DFT results

Calculations on MgBa3O4 (space group Pm-3m) with vdW-DF2 yield a formation energy of -2.72 eV/atom.

Calculations on Mn3PdB2 (space group Fmm2) with r2SCAN yield a magnetic moment of 1.64 μB per atom.

Calculations on Heusler GaCo2Fe (uniaxial strain ε = +1.5% along [111]) with r2SCAN yield a density of states N(E) averaged over approximately EF ± 0.2 eV of 0.421 states/eV per atom, an average vF of 4.712 10⁵ m/s, a near-EF spin polarization of -12.53 %, a maximum local spin moment of 2.970 Bohr magnetons, a strain energy per atom of 2.727 meV/atom and a σ_uniaxial (tensile > 0) of 4.913 GPa.

Calculations on GaAuMg2Se4 (space group I-42m) (at 4 gigapascals) with HSE06 yield a calculated Eg of 2.10 eV.